Simulation summary

1. Fr₂KBr₃ (francium potassium bromide) in P-3m1: r²SCAN+rVV10 mean Bader basin volume (Fr) 45.6 Å³, mean Bader basin volume (K) 23.1 Å³, mean Bader basin volume (Br) 48.3 Å³